1. h-BN (P63/mmc), Be on B's site next to a vacancy of N, at the measured lattice, charge +1, spin 1/2, about Cs symmetry, nucleus: Be with 3 N at 1.56 to 1.92 Å, part of the defect, 3.0 Å from the atom with the most spin: PBEsol on HSE06 geometries (remark: this charge is never the stable one; the sign means little, as η is near 1) quadrupole coupling eQVzz/h of ⁹Be -2.24 MHz